Calculations on a chromium-for-magnesium substitution in tetragonal MgZnSe₂ (space group P4̄m2) (ordered alloy) with r2SCAN+rVV10 yield a Bader charge of the Cr atom in charge state +2 of 1.29 e, a Bader charge of the Cr atom in charge state +1 of 1.25 e, a Bader charge of the Cr atom in charge state 0 of 1.12 e and a Bader charge of the Cr atom in charge state -1 of 0.80 e. Calculations on Cr on Ge's site in Ge4SeS3 (space group P-1) (an ordered alloy, on the 2i site with 2 S + 1 Se neighbours at a mean 2.48 Å) with r2SCAN+rVV10 (remark: this charge state isn't settled) yield a Bader charge of the Cr atom in charge state -2 of 1.01 e.